{"formula": "Si(111), with one Cl on each top Si atom", "case": "surface Cl atom (bonded to Ru of the adsorbate; 2.3 Å above the adsorbate-free surface's top heavy atom) beside reacted RuO4 (split into ClO2Ru (with Cl from the slab, on Si) and 2 × O (on Si)), coverage 0.87 per nm²", "xc": "r²SCAN on r²SCAN+rVV10 geometries", "remark": "other products may be lower", "Bader charge on Cl in the ground state [e]": -0.38}
{"formula": "bare monoclinic HfO2(001)", "case": "Cl atom (in Cl4Ta; bonded to Ta, and to Hf of the surface; one of 2 alike) of reacted TaCl5 (split into Cl4Ta (on Hf and O) and Cl (on Hf)), coverage 0.95 per nm²", "xc": "r²SCAN on r²SCAN+rVV10 geometries", "remark": "the surface is metastable, as it has a lower form; other products may be lower", "Bader charge on Cl in the ground state [e]": -0.59, "Bader charge on Cl in the core-hole state, including the charge of the hole [e]": 0.06, "increase in the adsorbate's Bader electron population with the core hole (an overestimate of the charge transfer)": 0.21, "highest minus lowest initial-state Cl 2p3/2 core-level shift (CLS) among like atoms [eV]": 0.17}